MgCdTeS [R3m]
functional: r2SCAN+rVV10
D_calc: 4.33 g/cc
ΔE vs. competing phases: 153 meV per atom
cohesion energy: 3.14 eV atom⁻¹

TmMn6Al6(001) [Imm2, orthorhombic]
functional: r²SCAN
surface energy per unit area: 1.64 J m-2